Calculated properties

## CdBe4Te5 (I-4m2), Ag on Cd's site
the study of a defect (r²SCAN+rVV10, against HSE06's band edges) results
formation energy of the defect with the Fermi level at mid-gap, under growth conditions that favour it: -0.53 eV

## BaIn2Se4 (Fddd), titanium dopant on an indium site
the study of a defect (r²SCAN+rVV10, against HSE06's band edges) results
formation energy of the defect with the Fermi level at mid-gap, under growth conditions that favour it: 0.42 eV

## Ge4TeSe3 (R3m), interstitial H
the study of a defect (r²SCAN+rVV10, against HSE06's band edges) results
formation energy of the defect with the Fermi level at mid-gap, under growth conditions that favour it: 1.48 eV

## 2H-InAs, cobalt interstitial defect
the study of a defect (r²SCAN+rVV10, against HSE06's band edges) results
formation energy of the defect with the Fermi level at mid-gap, under growth conditions that favour it: 1.58 eV
interstitial formation energy at mid-gap (elemental reference): 1.58 eV

## CdZn3Se4 (P-43m), interstitial H
the study of a defect (r²SCAN, against HSE06's band edges) results
formation energy of the defect with the Fermi level at mid-gap, under growth conditions that favour it: 1.75 eV

## MgZnSn2As4 (I-4), gallium dopant on a tin site
the study of a defect (r²SCAN+rVV10, against HSE06's band edges) results
formation energy of the defect with the Fermi level at mid-gap, under growth conditions that favour it: 0.50 eV

## Mg2Ge2As3P (C2), selenium interstitial defect
the study of a defect (r²SCAN, against HSE06's band edges) results
formation energy of the defect with the Fermi level at mid-gap, under growth conditions that favour it: 2.86 eV
interstitial formation energy at mid-gap (elemental reference): 1.16 eV

## Ag2ZnIn2S5 (Cm), nickel interstitial defect
the study of a defect (r²SCAN, against HSE06's band edges) results
formation energy of the defect with the Fermi level at mid-gap, under growth conditions that favour it: 1.32 eV
interstitial formation energy at mid-gap (elemental reference): 1.03 eV

## tetradymite-type Bi2Te2Se, nickel interstitial defect
the study of a defect (r²SCAN+rVV10, against HSE06's band edges) results
formation energy of the defect with the Fermi level at mid-gap, under growth conditions that favour it: 0.93 eV
interstitial formation energy at mid-gap (elemental reference): 0.90 eV

## ZrO2 (P42/nmc), aluminum interstitial defect
the study of a defect (r²SCAN, against HSE06's band edges, with one trapped carrier's self-interaction removed) results
formation energy of the defect with the Fermi level at mid-gap, under growth conditions that favour it: -1.04 eV
interstitial formation energy at mid-gap (elemental reference): -1.55 eV

## Ruddlesden–Popper Sr4Ti3O10, scandium dopant on a titanium site
the study of a defect (r²SCAN, against HSE06's band edges, with one trapped carrier's self-interaction removed) results
formation energy of the defect with the Fermi level at mid-gap, under growth conditions that favour it: 0.11 eV

## GeO (P212121), sulfur interstitial defect
the study of a defect (r²SCAN, against HSE06's band edges) results
formation energy of the defect with the Fermi level at mid-gap, under growth conditions that favour it: 1.92 eV
interstitial formation energy at mid-gap (elemental reference): 1.32 eV

## Sb3AsS6 (Pmc21), nickel dopant on an antimony site
the study of a defect (r²SCAN+rVV10, against HSE06's band edges) results
formation energy of the defect with the Fermi level at mid-gap, under growth conditions that favour it: 0.85 eV

## 15R-ZnS, phosphorus dopant on a sulfur site
the study of a defect (r²SCAN, against HSE06's band edges, with one trapped carrier's self-interaction removed) results
formation energy of the defect with the Fermi level at mid-gap, under growth conditions that favour it: 0.59 eV

## MgZnSe2 (P-4m2), As on Se's site
the study of a defect (r²SCAN+rVV10, against HSE06's band edges) results
formation energy of the defect with the Fermi level at mid-gap, under growth conditions that favour it: 1.08 eV

## GeAs4Te7 (P-3m1), silver dopant on an arsenic site
the study of a defect (r²SCAN+rVV10, against HSE06's band edges) results
formation energy of the defect with the Fermi level at mid-gap, under growth conditions that favour it: -0.34 eV